Calculated properties

We ran LAK on r²SCAN geometries on tetragonal SnO₂ (P42/mnm) with 2.08% of the O atoms replaced by Br (1.1×10²¹ cm⁻³) (periodic array of neutral dopants, at the undoped r2SCAN lattice, site symmetry m, no spin-orbit coupling) (remark: not checked against measurements; another form is close in energy, and other methods may prefer it) and found that its dopant scattering potential for electrons (rms matrix element times cell volume, between states 0.65 Å⁻¹ apart and 1.50 eV from the band edge) is 62 eV Å³. When hexagonal ZnO (P63mc) with Ga substituting for 2.78% of the Zn atoms (1.2×10²¹ cm⁻³) (neutral dopants arranged periodically, fixed undoped r2SCAN cell, without spin-orbit interaction) is calculated with TASK on r²SCAN geometries (remark: not checked against measurements), the dopant scattering potential for electrons (rms matrix element times cell volume, between states 0.60 Å⁻¹ apart and 1.05 eV from the band edge) is 50 eV Å³. When Te-doped GaAs (F-43m, 6.25% of As sites substituted, 1.4×10²¹ cm⁻³) (neutral dopants arranged periodically, fixed undoped r2SCAN cell, without spin-orbit interaction) is calculated with TASK on r²SCAN geometries (remark: not checked against measurements), the dopant scattering potential for electrons (rms matrix element times cell volume, between states 1.11 Å⁻¹ apart and 0.41 eV from the band edge) is 12 eV Å³. When SiGe (space group F-43m) doped with 3.7×10²⁰ cm⁻³ P occupying 1.56% of the Si sublattice (ordered alloy, neutral dopants in a periodic supercell, undoped r2SCAN lattice parameters, without SOC) is calculated with HSE06 on r²SCAN geometries (remark: not checked against measurements), the dopant scattering potential for electrons (rms matrix element times cell volume, between states 0.57 Å⁻¹ apart and 0.04 eV from the band edge) is 4 eV Å³.